DFT results

* a-InGaZnO$_{4}$ (low density, 4.75 g/cc), O atom (bonded to 3 In; 3.43 Å from the defect) at an O vacancy holding one H (charge -1; as H on metal; the missing O was bonded to 3 In; nearest metals In at 2.0 Å, In at 2.2 Å, In at 2.3 Å, Ga at 3.2 Å and Zn at 3.6 Å): HSE06 on r2SCAN geometries (remark: such values missed their lab check; a learned potential made the glass; it may ionize in a larger cell; metals trap two of the electrons, and in HSE06 such forms are almost never as stable as charge +1) ¹⁷O quadrupole coupling C_Q (eQV_zz/h) 5.65 MHz